DFT (r2SCAN) predicts that BePb₂Zn₂Te₅ (space group R3m, rhombohedral) has a volume of 33 Å³/atom.